* orthorhombic BaHN in Pnma: r2SCAN+D3(BJ) E_f -0.78 eV per atom [measured: BaHN (Fm-3m): formation enthalpy = -53.8 kcal/mol, or -0.778 eV/atom (298 K)]
* orthorhombic La2Cu2Sn in Immm: DFT (PBEsol) E_f -0.43 eV per atom
* orthorhombic LiAlH2 in Cmcm: LAK (remark: doubtful: it includes the strain energy of another functional's geometry) E_f -0.13 eV per atom
* Rb2MgCdAs2 in P-4m2: DFT (PBEsol) E_f -0.55 eV per atom